{"compound": "ordered Y2Al0.5Ga0.5N3", "space_group": "No. 12", "method": "PBEsol", "mean electronic relative permittivity": 9.468, "long-wavelength refractive index (mean over directions)": 3.077}
{"compound": "LaCN2Br", "space_group": "No. 11", "method": "r²SCAN", "lattice constant a [Å]": 5.396, "lattice constant b [Å]": 4.088, "lattice constant c [Å]": 7.839, "density [g/cm³]": 5.045, "mean distance to the nearest neighbour [Å]": 1.886, "β of the conventional cell [°]": 99.82}
{"compound": "MoTa3N4", "space_group": "No. 187", "method": "AM05", "density of states within about 0.2 eV of the Fermi level [states/eV per atom]": 0.362}
{"compound": "Al4Ni3Fe", "space_group": "No. 123", "system": "+2.4% biaxial strain in the (100) plane, other dimensions held", "method": "r²SCAN", "lowest optical phonon at the zone centre (negative if imaginary) [cm⁻¹]": 117.2}
{"compound": "CrTa3", "space_group": "No. 123", "method": "WC", "density of states within about 0.2 eV of the Fermi level [states/eV per atom]": 1.225, "mean Fermi velocity [10⁵ m/s]": 4.430}
{"compound": "HgRb2F6", "space_group": "No. 225", "method": "HSE06", "remark": "doubtful: the run may have ended in a false, metastable or unconverged electronic or spin state", "lowest optical phonon at the zone centre (negative if imaginary) [cm⁻¹]": -666.9}
{"compound": "Al2Co", "space_group": "No. 225", "method": "r²SCAN", "volume [Å³ per atom]": 14.7}
{"compound": "Cu2TlAlTe4", "space_group": "I-42m", "method": "LDA", "remark": "doubtful: it includes the strain energy of another functional's geometry", "formation energy [eV per atom]": -0.17}